DFT results

Formula; Space group; Case; Theory; Remark; Transition level above valence band (0/-1) [eV]; Transition level below conduction band (0/-1) [eV]
Mg3CdTe4; P-43m; As on Te's site, an ordered alloy; r2SCAN+rVV10 with HSE06 band edges + a polaron self-interaction correction; "spin-orbit coupling matters here, and is left out; the host's gap may be too narrow; this method missed its lab check"; 0.87; 1.89